Computed values

When the gas-phase protolysis WH2Cp2 + CH3SH → WH(CH3S)Cp2 + H2 is calculated with ωB97X-D3(BJ), the new W–S bond length in the first product is 2.44 Å, the Mayer bond order (MBO) of the newly formed W–S bond in the first product is 0.99, the Hirshfeld charge of W in the first product is 0.24 e, the bond length d_H-H (new bond in product 2) is 0.76 Å and the order of the new H–H bond in the second reaction product from Mayer analysis is 1.00.